{"formula": "ordered Al0.75In0.25N", "sg": "P-43m", "xc": "PET-OMAD-S (machine-learned potential)", "AlN–InN mixing energy (F-43m endmembers as reference) [meV per atom]": 45.05}
{"formula": "ordered Al0.5In0.5N", "sg": "P-4m2", "xc": "RPA@r2SCAN", "AlN–InN mixing energy (F-43m endmembers as reference) [meV per atom]": 59.98}